{"formula": "HfNi4Ga", "sg": "Cmmm", "xc": "r2SCAN+SOC", "average volume per atom [A^3/atom]": 12.8}
{"formula": "SnCl3", "sg": "C2/m", "xc": "r2SCAN+D3(BJ)", "average volume per atom [A^3/atom]": 34.3}